First-principles data

InGaZnO₄ with an amorphous structure, O atom (bonded to 2 Ga and 1 Zn; 3.77 Å from the defect) at interstitial H (charge -1; as a hydroxyl; nearest metals Zn at 2.4 Å, Ga at 2.6 Å, In at 2.6 Å, In at 2.9 Å and Zn at 3.2 Å); DFT-r2SCAN (remark: not checked against measurements; a learned potential made the glass; it may ionize in a larger cell; metals trap two of the electrons, and in HSE06 such forms are almost never as stable as charge +1; includes a lasting rearrangement of the glass; without the cell's charged background, about 0.2 eV higher per unit of positive charge; with the core hole its sign may differ); initial-state O 1s core-level shift (CLS) from the mean O binding energy in the defect-free film 0.26 eV; O 1s binding energy shift in the initial-state approximation, relative to the same atom without the defect 0.01 eV